Simulation summary

Calculations on B trapped at a vacancy in Cu (space group Fm-3m) (vacancies in equilibrium, under 1 bar each of B2H6 and H2, if no compound forms) with RPBE on rescaled r2SCAN geometries (remark: not checked against measurements; beyond the dilute limit, so only a formal value) yield a log₁₀ c$_{eq}$ (dissolved B atoms per host atom, T = 800 °C) of -1.6.